When substitutional N on the O site in amorphous In-Zn-O (In:Zn = 1:3) (at an O site originally bonded to Zn at 1.92 Å, Zn at 1.96 Å, Zn at 1.99 Å, Zn at 2.02 Å) is calculated with r2SCAN (remark: a learned potential made the glass; not checked against measurements, and a related check on crystals missed; a single hole may be bound too weakly; one site in one model; in a larger cell the conduction band may take its electrons), the transition level below conduction band (0/-1) is -0.05 eV and the transition level above valence band (0/-1) is 0.99 eV.
When N on O's site in amorphous In-Ga-Zn oxide (In:Ga:Zn = 1:2:1) (at an O site originally bonded to Ga at 1.84 Å, Zn at 1.88 Å, Ga at 1.88 Å) is calculated with HISS (remark: a learned potential made the glass; not checked against measurements, and a related check on crystals missed; one site in one model; may include the glass's own relaxation), the transition level below conduction band (+1/-1) is 0.92 eV and the transition level above valence band (+1/-1) is 2.90 eV.